Within RPBE on r2SCAN geometries, the Sn interstitial (Sn_{i}) in Ta2C (P-3m1) (remark: not checked against measurements) is found to have a solution energy of Sn relative to bulk Sn of 8.67 eV.
Within DD-PBE0 on r2SCAN geometries, an extra Ni atom in amorphous MgAl2O4 (charge 0, mean over cells' lowest sites) (remark: not checked against measurements; a learned potential made the glass; an electronic state is unsure) is found to have an incorporation energy relative to an isolated Ni atom of -0.76 eV.
Within PBEsol on rescaled r2SCAN geometries, the F interstitial (F_{i}) in WC (P-6m2) (F incorporated from HF with loss of H2, at its preferred site coordinated to 3 W and 6 C) (remark: not checked against measurements) is found to have a dissolution energy neglecting zero-point vibrations of 5.53 eV and an E_sol incl. r2SCAN ZPE of 5.54 eV.
Within DFT (r2SCAN), O trapped at a vacancy of Si in ZrSi2 (Cmcm) (the lowest of the inequivalent Si sites, O next to 1 Si and 2 Zr, including the vacancy's formation, O taken from O2 gas, removed Si referred to the pure element) (remark: not checked against measurements) is found to have a dissolution energy neglecting zero-point vibrations of -1.72 eV and a heat of solution with zero-point correction of -1.69 eV.
A substitutional Si impurity at the Ta site (Si_{Ta}) in TaN (P-62m) (lowest-energy inequivalent site) was studied in PBEsol on r2SCAN geometries (remark: not checked against measurements; may not be converged with the cell's size), where its solution energy of Si relative to bulk Si and bulk Ta equals 2.54 eV.
A substitutional Ni impurity at the Al site (Ni_{Al}) in IrAl (Pm-3m) was studied in DFT (r2SCAN) (remark: not checked against measurements; the ideal crystal is unstable in this method; may not be converged with the cell's size), where its solution energy of Ni relative to bulk Ni and bulk Al equals 1.63 eV.
A substitutional Cd impurity at the Hf site (Cd_{Hf}) in HfC (Fm-3m) (rich limits from the elemental reference phases or the onset of spontaneous vacancy formation, neglecting secondary compound phases) was studied in optB86b-vdW on r2SCAN geometries (remark: not checked against measurements), where its solution energy of Cd under Hf-rich conditions, relative to bulk Cd equals 6.52 eV and its solution energy of Cd under C-rich conditions, relative to bulk Cd equals 5.10 eV.
A substitutional Ni impurity at the Al site (Ni_{Al}) in Mo3Al (Pm-3n) (rich limits from the elemental reference phases or the onset of spontaneous vacancy formation, neglecting secondary compound phases) was studied in RPBE on r2SCAN geometries (remark: not checked against measurements), where its solution energy of Ni under Mo-rich conditions, relative to bulk Ni equals 0.16 eV and its solution energy of Ni under Al-rich conditions, relative to bulk Ni equals 1.09 eV.
The Cr interstitial (Cr_{i}) in CoSi2 (Fm-3m) was studied in DFT (r2SCAN) (remark: not checked against measurements), where its solution energy of Cr relative to bulk Cr equals -0.52 eV.
Within PBEsol on r2SCAN geometries, a substitutional Ga impurity at the N site (Ga_{N}) in ZrN (Fm-3m) (rich limits from the elemental reference phases or the onset of spontaneous vacancy formation, neglecting secondary compound phases) (remark: not checked against measurements) is found to have a solution energy of Ga under Zr-rich conditions, relative to bulk Ga of 3.22 eV and a solution energy of Ga under N-rich conditions, relative to bulk Ga of 6.19 eV.
A substitutional Ni impurity at the Ir site (Ni_{Ir}) in IrSi (Pnma) was studied in DFT (r2SCAN) (remark: not checked against measurements), where its solution energy of Ni relative to bulk Ni and bulk Ir equals 0.18 eV.
an interstitial La impurity in hydrogenated silicon carbonitride dielectric (amorphous SiCN:H, [H] = 21 at.%) (total charge +2, E_F halfway between the band edges, sample mean over cells with the metal at each cell's lowest-energy site) was studied in HSE06 on r2SCAN geometries (remark: not checked against measurements; the glass is a bond-switching model; the guest binds to a flaw of the glass in some cells; the glass settled further in some cells; charge or spin leaves the guest in some cells), where its incorporation energy relative to an isolated La atom equals -5.74 eV.
Within optB86b-vdW on r2SCAN geometries, a substitutional Ir impurity at the Nb site (Ir_{Nb}) in Nb4N3 (I4/mmm) (most favorable crystallographically distinct site, rich conditions limited only by the pure elements or spontaneous vacancies, no other intermetallics or compounds included) (remark: not checked against measurements) is found to have a solution energy of Ir under Nb-rich conditions, relative to bulk Ir of 3.13 eV and a solution energy of Ir under N-rich conditions, relative to bulk Ir of 1.12 eV.
S trapped at a vacancy of Ti in TiSi2 (Cmcm) (S coordinated by 8 Si, vacancy formation energy included, S from H2S releasing H2, removed Ti referenced to elemental Ti) was studied in PBEsol on rescaled r2SCAN geometries (remark: not checked against measurements), where its dissolution energy neglecting zero-point vibrations equals 4.54 eV and its E_sol incl. r2SCAN ZPE equals 4.46 eV.
Within RPBE on r2SCAN geometries, a substitutional Sc impurity at the Cu site (Sc_{Cu}) in CuAl2 (I4/mcm) (rich limits from the elemental reference phases or the onset of spontaneous vacancy formation, neglecting secondary compound phases) (remark: not checked against measurements) is found to have a solution energy of Sc under Cu-rich conditions, relative to bulk Sc of 1.33 eV and a solution energy of Sc under Al-rich conditions, relative to bulk Sc of 0.88 eV.
Within PBEsol on r2SCAN geometries, an added Co atom in a-SnO2 (total charge +2, E_F halfway between the band edges, sample mean over cells with the metal at each cell's lowest-energy site) (remark: not checked against measurements; a learned potential made the glass; an electronic state is unsure) is found to have a solution energy relative to bulk Co of -2.01 eV and an incorporation energy relative to an isolated Co atom of -7.83 eV.